Simulation summary

When the (001) surface plane of monoclinic Au2Pd3Sn2 (space group No. 12) (13.1 Å slab) is calculated with HSE06 hybrid DFT, the work function is 4.6 eV.

When the (100) surface plane of orthorhombic CuBiO3 (space group No. 62) (13.2 Å slab) is calculated with HISS, the theoretical band gap is 0.0 eV.

We ran vdW-DF-cx on a neutral O interstitial in In3Al3As4Sb2 (space group Cm) (36-atom cell, from the pure elements) (remark: doubtful: it includes the strain energy of another functional's geometry) and found that its formation energy is -2.1 eV.

We ran r2SCAN meta-GGA on the (100) surface plane of tetragonal RuRh4Pt4 (space group No. 139) (8.2 Å slab) and found that its work function is 4.7 eV.

We ran MS1 on a neutral copper-site vacancy (VCu) (next to 12 Cu) in cubic Cu7Si (space group No. 225) (32-atom supercell) and found that its density of states within about 0.4 eV of the Fermi level is 0.270 states/eV per atom.

Experiment gives bulk OsAl (Pm-3m) a band gap of 0 eV (a metal, no gap). We ran HSE06 hybrid DFT on the (110) surface plane of CsCl-type OsAl (6.4 Å slab) and found that its theoretical band gap is 0.0 eV.

We ran optB88-vdW on a zinc dopant on a silver site (ZnAg) in triclinic CaAu10Ag2 (space group No. 2) (substituted fraction x = 1/4) and found that its density of states within about 0.4 eV of the Fermi level is 0.276 states/eV per atom.

We ran r2SCAN meta-GGA on monoclinic Zr2Te (space group No. 12) and found that its lattice constant a is 15.45 Å, its lattice constant b is 3.849 Å, its lattice constant c is 10.18 Å, its density is 6.802 g/cm³, its mean distance to the nearest neighbour is 2.961 Å and its β of the conventional cell is 90.00 °.

We ran HSE06 hybrid DFT on a (010)-oriented slab of SrMg5In6 (~7 Å thick ({110} of the parent tetragonal lattice), outermost In replaced by Al) (remark: doubtful) and found that its density of states within about 0.2 eV of the Fermi level is 0.471 states/eV per atom.

When orthorhombic InGa4PAs4 (space group No. 44) is calculated with PBEsol+D3 (remark: doubtful: it includes the strain energy of another functional's geometry), the formation energy is -0.3 eV/atom.

When a tungsten dopant on a niobium site (WNb) (7-fold site) in tetragonal Nb5Te4 (space group No. 87) (substituted fraction x = 1/15) is calculated with HSE06 hybrid DFT, the density of states within about 0.4 eV of the Fermi level is 0.470 states/eV per atom.

When Ge substituting for In in BaMgPt2In (space group I-4m2) (1 in 5) is calculated with DFT-LDA (remark: doubtful: it includes the strain energy of another functional's geometry), the substitution energy is -0.1 eV.

We ran MACE-MPA-0 (machine-learned potential) on ScMo5 (space group Cmmm) and found that its shear modulus (Hill average) is 86.32 GPa, its Young's modulus (Hill average) is 232.5 GPa, its Poisson's ratio (Hill average) is 0.347, its longitudinal speed of sound in a polycrystal is 6.437 km/s, its transverse speed of sound in a polycrystal is 3.116 km/s and its elastic Debye temperature is 410.9 K.

When a neutral scandium antisite on the iridium site (ScIr) in cubic ScIrNiIn (space group No. 216) (32-atom supercell) is calculated with r2SCAN meta-GGA, the density of states within about 0.4 eV of the Fermi level is 0.598 states/eV per atom.

We ran HISS on Nb4InGaB2 (space group P-6m2) and found that its density of states within about 0.4 eV of the Fermi level is 0.229 states/eV per atom.

When tetragonal Y3Ag2Al (space group No. 123) is calculated with r2SCAN meta-GGA, the formation energy is -0.4 eV/atom.